First-principles data

AlMe2Cl adsorbed on bare Si0.5Ge0.5(100), with buckled dimers (p(2×2)) (coverage 0.82 per nm², reacted: split into AlCH3Cl (on Ge and Si) and CH3 (on Si), 1 Al-C bond opened) was studied in RPBE-D3//r²SCAN+rVV10 (remark: the same calculation in r2SCAN+rVV10 missed its lab check; one random arrangement of the alloy; counts from the monomer, though the vapour can be largely dimers; other products may be lower), where its reactive adsorption energy from the gas (negative if exothermic) equals -1.87 eV.